Simulation summary

At the r2SCAN level, Zr at the Σ19(331)[1-10] STGB in fcc Cu (area per solute atom of 1.11 nm²) (remark: not checked against measurements) shows a FS segregation energy with the solute in its most stable site on either fracture surface, substitutional site in bulk Cu as zero (negative = bound) of -0.57 eV.

At the DD-RSH-CAM level, boron at the silicon position in zircon-type ZrSiO4 (remark: this method missed its lab check on levels) shows a zero-phonon line for electron capture in charge state 0 of 5.54 eV, a lattice relaxation energy for electron capture by the 0 charge state of 1.67 eV, an average phonon energy for electron capture in charge state 0 of 74 meV, a HR factor S, lower limit (e⁻ capture, charge state 0) of 22.5, a classical barrier for electron capture by multiphonon emission at a center of charge 0 of 2.23 eV and an emission maximum assuming radiative electron capture by a center of charge 0 of 3.87 eV.

According to HSE06 on r2SCAN geometries, an O atom (bonded to 1 Ga and 2 Zn; 1.69 Å from the defect) at interstitial H (charge -1; as a hydroxyl; nearest metals Zn at 2.3 Å, Zn at 2.4 Å, Zn at 2.6 Å, Ga at 2.6 Å and Zn at 2.6 Å) in amorphous GaZnO_x (Ga/Zn = 1/5) (remark: such values missed their lab check; a learned potential made the glass; metals trap two of the electrons, and in HSE06 such forms are almost never as stable as charge +1; includes a lasting rearrangement of the glass) has a ¹⁷O C_Q of 4.03 MHz.

At the r2SCAN level, an ordered alloy with Bi substituting for 1 of 8 P atoms in InP (indium phosphide) [F-43m] (neutral In8P7Bi supercell, space group F-43m, (111)[11-2] shear, all other stress components relaxed) shows a true (Cauchy) shear stress when sheared by 35% of 3.34 GPa, a true (Cauchy) shear stress when sheared by 38.5% of 3.39 GPa and a true (Cauchy) shear stress when sheared by 42% of 3.50 GPa.